r2SCAN run on Mn3N (space group Pmma, #51) finished: modulus of rigidity (G) = 81 GPa, elastic modulus = 194 GPa